Computed values

Formula	Symmetry	Functional	Remark	Hole effective mass (harmonic mean over directions) [m_0]
Co2SbAsSe2	P21	PBEsol	doubtful	0.451